Computed values

monoclinic Tl3OCl (C2/m) was studied in r2SCAN, where its electron effective mass equals 0.36 electron masses.
K4CdAs2 (R-3m) (at 6 GPa) was studied in optB88-vdW, where its electron effective mass equals 0.26 electron masses.
Within r2SCAN+rVV10, monoclinic HfSnS4 (C2/c) is found to have an electron effective mass of 0.60 electron masses.
Within LDA, tetragonal ZnTl2Cl2 (I4/mmm) is found to have an electron effective mass of 0.35 electron masses.
Within optB88-vdW, rhombohedral BeHg3TeS3 (R3m) (remark: doubtful: the gap is so narrow that the bands may be inverted) is found to have an electron effective mass of 0.06 electron masses.
Within PBEsol, hexagonal ordered Al0.25Ga0.75OF (P-6m2) is found to have an electron effective mass of 0.33 electron masses.
Within LDA, monoclinic ordered Sn0.25Ge0.25Si0.5O2 (P2/m) is found to have an electron effective mass of 0.32 electron masses.
Within SG4, Mg3HgSSe3 (Amm2) is found to have an electron effective mass of 0.14 electron masses.